Simulation summary

Q: What does HSE06 on r²SCAN geometries give for an O atom (bonded to 2 In and 2 Zn; 3.91 Å from the defect) at interstitial H (charge +1; as a hydroxyl; nearest metals In at 2.4 Å, In at 2.7 Å, Zn at 2.8 Å, Ga at 2.8 Å and In at 2.9 Å) in amorphous InGaZnO4 (remark: such values missed their lab check; a learned potential made the glass)?
A: The nuclear quadrupole coupling constant C_Q of ¹⁷O is 1.49 MHz.